{"formula": "diamond cubic Si", "case": "Li in an interstitial position paired with Au at a substitutional site (Liᵢ–Au_Si), charge -1, spin 1/2, about C1 symmetry, nucleus: Si with 4 Si at 2.33 to 2.36 Å, 5.92 Å from the atom with the most spin", "xc": "HSE06 hybrid DFT", "net spin on the atom (in its Voronoi cell) [electrons]": 0.027, "net s spin on the atom (in its PAW sphere) [electrons]": 0.002, "net p spin on the atom (in its PAW sphere) [electrons]": 0.010, "net d spin on the atom (in its PAW sphere) [electrons]": 0.001}
{"formula": "zinc-blende InP", "sg": "F-43m", "case": "Ga on P's site, charge -1, spin 1/2, about C1 symmetry, nucleus: P with 4 In at 2.55 to 2.62 Å, 4.09 Å from the atom with the most spin", "xc": "r²SCAN on HSE06 geometries", "net spin on the atom (in its Voronoi cell) [electrons]": 0.057}
{"formula": "HfO₂", "sg": "Pca2₁, No. 29", "case": "Mg incorporated on the Hf sublattice paired with Mg incorporated on the Hf sublattice (Mg_Hf–Mg_Hf), charge -1, spin 1/2, about C1 symmetry, nucleus: Hf with 7 O at 2.04 to 2.50 Å, 3.25 Å from the atom with the most spin", "xc": "HSE06 hybrid DFT", "remark": "this charge is never the stable one; the electron may be partly the host's own", "net spin on the atom (in its Voronoi cell) [electrons]": 0.005, "net p spin on the atom (in its PAW sphere) [electrons]": 0.001, "net d spin on the atom (in its PAW sphere) [electrons]": 0.002}
{"formula": "rutile O₂Ti", "case": "F incorporated on the O sublattice paired with F incorporated on the O sublattice (F_O–F_O), charge 0, spin 1, about C2 symmetry, nucleus: O with 3 Ti at 1.87 to 2.02 Å, 2.02 Å from the atom with the most spin, mean of 2 alike", "xc": "r²SCAN on HSE06 geometries", "net spin on the atom (in its Voronoi cell) [electrons]": 0.009}